Crystal	Symmetry	System	Theory	Remark	Result
tetragonal PbZrO3	P4mm	p-type carriers	r2SCAN with spin–orbit coupling	-	maximum power factor divided by relaxation time at 600 K with a Seebeck coefficient magnitude of at least 100 μV/K 23 ×10¹⁰ W/(m K² s)
CuScTiS4	Imma	holes	r2SCAN with spin–orbit coupling	The undoped crystal's own electrons and holes change the coefficient by 10 μV/K or more up to 10²⁰ per cm³ at 300 K, up to 10²⁰ at 600 K and up to 10²⁰ at 900 K, and the second set's often at heavier doping and lower temperature too. Those values hang on the overlap, and on giving electrons and holes the same relaxation time. r2SCAN can close a real gap. HSE06 gives these bands a gap of 0.34 eV	peak τ-scaled power factor σS²/τ at room temperature 8.6 ×10¹⁰ W/(m K² s); peak τ-scaled power factor σS²/τ at 600 K 26 ×10¹⁰ W/(m K² s); peak τ-scaled power factor σS²/τ at 900 K 42 ×10¹⁰ W/(m K² s)
rhombohedral La3Zn2Sb3O14	R-3m	conduction electrons	HSE06 with spin–orbit coupling	-	peak τ-scaled power factor σS²/τ at room temperature 2.5 ×10¹⁰ W/(m K² s); peak τ-scaled power factor σS²/τ at 600 K 6.9 ×10¹⁰ W/(m K² s); peak τ-scaled power factor σS²/τ at 900 K 12 ×10¹⁰ W/(m K² s)
trigonal Bi4As2S3	P-3m1	conduction electrons	r2SCAN with spin–orbit coupling	The undoped crystal's own electrons and holes change the coefficient by 10 μV/K or more up to 10¹⁹ per cm³ at 300 K, up to 10¹⁹ at 600 K and up to 10²⁰ at 900 K, and the second set's often at heavier doping and lower temperature too. Those values, of which some even have their sign reversed, hang on the gap, and on giving electrons and holes the same relaxation time. r2SCAN usually makes a gap too narrow. HSE06 gives these bands a gap of 0.10 eV	peak τ-scaled power factor σS²/τ at room temperature 1.9 ×10¹⁰ W/(m K² s); peak τ-scaled power factor σS²/τ at 600 K 9.6 ×10¹⁰ W/(m K² s); peak τ-scaled power factor σS²/τ at 900 K 22 ×10¹⁰ W/(m K² s)
tetragonal TlInTe2	I4/mcm	p-type carriers	HSE06 with spin–orbit coupling	-	peak τ-scaled power factor σS²/τ at room temperature 3.3 ×10¹⁰ W/(m K² s); peak τ-scaled power factor σS²/τ at 600 K 8.2 ×10¹⁰ W/(m K² s); peak τ-scaled power factor σS²/τ at 900 K 15 ×10¹⁰ W/(m K² s)
triclinic ZnGaAlTe2Se2	P1	p-type carriers	r2SCAN with spin–orbit coupling	-	maximum power factor divided by relaxation time at room temperature with a Seebeck coefficient magnitude of at least 100 μV/K 5.6 ×10¹⁰ W/(m K² s); maximum power factor divided by relaxation time at 600 K with a Seebeck coefficient magnitude of at least 100 μV/K 24 ×10¹⁰ W/(m K² s)
BeCdSn2P4	I-4	electrons	r2SCAN with spin–orbit coupling	-	peak τ-scaled power factor σS²/τ at room temperature 12 ×10¹⁰ W/(m K² s); peak τ-scaled power factor σS²/τ at 600 K 43 ×10¹⁰ W/(m K² s); peak τ-scaled power factor σS²/τ at 900 K 78 ×10¹⁰ W/(m K² s)
triclinic NdCuW2O8	P-1	p-type carriers	r2SCAN with spin–orbit coupling	The undoped crystal's own electrons and holes change the coefficient by 10 μV/K or more up to 10¹⁸ per cm³ at 900 K, and the second set's often at heavier doping and lower temperature too. Those values hang on the gap, and on giving electrons and holes the same relaxation time. r2SCAN usually makes a gap too narrow. In the DFT code and without spin-orbit coupling, HSE06 gives these bands a gap of 2.52 eV	peak τ-scaled power factor σS²/τ at room temperature 6.9 ×10¹⁰ W/(m K² s); peak τ-scaled power factor σS²/τ at 600 K 9.3 ×10¹⁰ W/(m K² s); peak τ-scaled power factor σS²/τ at 900 K 8.5 ×10¹⁰ W/(m K² s)
Ga2TeSe2	Cc	electrons	r2SCAN with spin–orbit coupling	-	maximum power factor divided by relaxation time at room temperature with a Seebeck coefficient magnitude of at least 100 μV/K 5.1 ×10¹⁰ W/(m K² s)
monoclinic BaSnV2O8	C2/m	p-type carriers	r2SCAN with spin–orbit coupling	-	peak τ-scaled power factor σS²/τ at room temperature 9.9 ×10¹⁰ W/(m K² s); peak τ-scaled power factor σS²/τ at 600 K 21 ×10¹⁰ W/(m K² s); peak τ-scaled power factor σS²/τ at 900 K 26 ×10¹⁰ W/(m K² s)
marcasite-type RuTe2	-	p-type carriers	r2SCAN with spin–orbit coupling	The undoped crystal's own electrons and holes change the coefficient by 10 μV/K or more up to 10¹⁸ per cm³ at 600 K and up to 10¹⁹ at 900 K, and the second set's often at heavier doping and lower temperature too. Those values hang on the gap, and on giving electrons and holes the same relaxation time. r2SCAN usually makes a gap too narrow. HSE06 gives these bands a gap of 0.97 eV	peak τ-scaled power factor σS²/τ at room temperature 5.2 ×10¹⁰ W/(m K² s); peak τ-scaled power factor σS²/τ at 600 K 17 ×10¹⁰ W/(m K² s); peak τ-scaled power factor σS²/τ at 900 K 37 ×10¹⁰ W/(m K² s)
monoclinic Cs2U2O7	C2/m	p-type carriers	HSE06 with spin–orbit coupling	-	peak τ-scaled power factor σS²/τ at room temperature 7.2 ×10¹⁰ W/(m K² s); peak τ-scaled power factor σS²/τ at 600 K 12 ×10¹⁰ W/(m K² s); peak τ-scaled power factor σS²/τ at 900 K 15 ×10¹⁰ W/(m K² s)